According to r2SCAN meta-GGA, Ga3Al2P3Sb2 (space group #44) (-3% (001) biaxial strain, out-of-plane dimension fixed) has a mean distance to the nearest neighbour of 2.374 Å, a shortest distance from Sb to its first shell of neighbours of 2.545 Å and a longest distance from Sb to its first shell of neighbours of 2.598 Å. According to r2SCAN meta-GGA, In3Bi2 (space group P-3m1) (on the lattice of In3Sb2) has a mean distance to the nearest neighbour of 3.103 Å and a mean distance from the Bi site to its 7 nearest neighbours of 3.150 Å. At the DFT (PBEsol) level, IrAl2 (space group #71) (with the lattice vectors of NiAl2) shows a mean distance to the nearest neighbour of 2.574 Å and a mean distance from the Ir site to its 10 nearest neighbours of 2.597 Å. According to r2SCAN meta-GGA, Ba2AgP (space group #166) (with the lattice vectors of Ba2AgAs) has a mean distance to the nearest neighbour of 3.333 Å and a mean distance from the P site to its 6 nearest neighbours of 3.235 Å. At the r2SCAN meta-GGA level, Mg5ZnO6 (space group P-6m2) (+2% biaxial strain in the (11-20) plane, other dimensions held) shows a mean distance to the nearest neighbour of 2.027 Å, a shortest distance from Mg to its first shell of neighbours of 2.027 Å and a longest distance from Mg to its first shell of neighbours of 2.158 Å. According to r2SCAN+D3(BJ), ZrSnPtS6 (space group #156) (strained +1.5% in shear between [11-20] and [1-100]) has a mean distance to the nearest neighbour of 2.497 Å, a shortest distance from Zr to its first shell of neighbours of 2.546 Å and a longest distance from Zr to its first shell of neighbours of 2.559 Å. According to r2SCAN meta-GGA, InAlP2 (space group #115) (+1.5% (110) biaxial strain, out-of-plane dimension fixed) has a mean distance to the nearest neighbour of 2.449 Å, a shortest distance from Al to its first shell of neighbours of 2.412 Å and a longest distance from Al to its first shell of neighbours of 2.412 Å. At the r2SCAN meta-GGA level, LiMgGaO3 (space group #44) (with the lattice vectors of LiMgInO3) shows a mean distance to the nearest neighbour of 2.087 Å and a mean distance from the Ga site to its 6 nearest neighbours of 2.089 Å.